DFT results

Within r2SCAN+rVV10, K2Ce2PuS6 (C2/m) is found to have an energy of formation of -2.04 eV/atom. Within r2SCAN meta-GGA, Al13Ca7 (P-3m1) is found to have an energy of formation of -0.35 eV/atom. Within r2SCAN+U+rVV10, Fe2OBr3 (C2/m) is found to have an energy of formation of -0.90 eV/atom. Co2CsAsBr8 (R-3) was studied in r2SCAN+U+rVV10, where its energy of formation equals -0.79 eV/atom. Co2PoO3Cl2 (P21/m) was studied in r2SCAN+U+rVV10, where its energy of formation equals -1.15 eV/atom. La2Ir3AlSi4 (P-4m2) was studied in r2SCAN meta-GGA, where its energy of formation equals -0.96 eV/atom. Within r2SCAN meta-GGA, Li7N2At (R3m) is found to have an energy of formation of -0.61 eV/atom. BaCu3V2O10H2 (P-1) was studied in r2SCAN+U, where its energy of formation equals -1.84 eV/atom. ZnSeO4 (Pmn21) was studied in r2SCAN meta-GGA, where its energy of formation equals -1.00 eV/atom. Experiment gives ZnSeO4 (phase not stated) a formation enthalpy of -674 kJ/mol. Within r2SCAN meta-GGA, PdCo3Sb12 (R-3) is found to have an energy of formation of -0.16 eV/atom. Within r2SCAN+U, PuOCl (plutonium oxychloride) (P4/nmm) is found to have an energy of formation of -3.19 eV/atom. Experiment gives it a formation enthalpy of -219.7 kcal/mol (298 K). Within r2SCAN+rVV10, CeLi2Rb2Se4 (C2/m) is found to have an energy of formation of -1.64 eV/atom. Within r2SCAN+rVV10, Na3La2ScSe6 (C2/m) is found to have an energy of formation of -1.93 eV/atom. Within r2SCAN+rVV10, PbBa3I2 (C2/c) is found to have an energy of formation of -1.44 eV/atom. PbBa4Br10 (Immm) was studied in r2SCAN+rVV10, where its energy of formation equals -2.22 eV/atom. Within r2SCAN meta-GGA, SnGeO3 (C2/c) is found to have an energy of formation of -1.56 eV/atom. Within r2SCAN meta-GGA, GaNi4Y2Ge3 (P-4m2) is found to have an energy of formation of -0.72 eV/atom. FeCu2Ba2O6 (R-3m) was studied in r2SCAN+U, where its energy of formation equals -1.74 eV/atom. Within r2SCAN+U, NiCu2Tl2F6 (C2/m) is found to have an energy of formation of -1.74 eV/atom. Within r2SCAN+rVV10, Mg3K2S4 (P2/c) is found to have an energy of formation of -1.58 eV/atom. Within r2SCAN meta-GGA, PtNiBa6 (P-31c) is found to have an energy of formation of -0.25 eV/atom. AlIr2Y2 (C2/c) was studied in r2SCAN meta-GGA, where its energy of formation equals -0.99 eV/atom. Cu2KCs3P2 (Pm) was studied in r2SCAN+rVV10, where its energy of formation equals -0.41 eV/atom. Within r2SCAN meta-GGA, CuRb2ClF3 (Aea2) is found to have an energy of formation of -2.30 eV/atom.